Formula & Method & Remark & Result \\
\hline
ring opening of adsorbed cyclo[CCCHCHCHCH] to CCHCHCHCHC* on Mo(110) & harmonic transition-state theory on optB88-vdW//rev-vdW-DF2 & the same calculation in rev-vdW-DF2 missed its lab check on barriers & log10 of the forward rate constant in s⁻¹ (200 °C) 2.9; log10 of the forward rate constant in s⁻¹ (300 °C) 4.5; log10 of the forward rate constant in s⁻¹ (400 °C) 5.7; log10 of the backward rate constant in s⁻¹ (300 °C) 1.2 \\
the reaction SiH2N(C(CH3)(NCH3))(CH3)* → SiHN(C(CH3)(NCH3))(CH3)* + H* on Ru(10-15) & harmonic transition-state theory on RPBE//rev-vdW-DF2 & - & log10 of the forward rate constant in s⁻¹ (200 °C) 13.0; log10 of the forward rate constant in s⁻¹ (300 °C) 13.1; log10 of the forward rate constant in s⁻¹ (400 °C) 13.1; log10 of the backward rate constant in s⁻¹ (300 °C, per site at unit coverages) 7.9 \\